First-principles data

crystal, symmetry, method, computed minimum vertical band gap [eV]
CsRbK4I6, "C2/m, no. 12", BEEF-vdW, 3.975